Calculated properties

HfZrNbN3 in P3m1 / SevenNet-0 (machine-learned potential) / lowest optical phonon at the zone centre (negative if imaginary) 90.90 cm⁻¹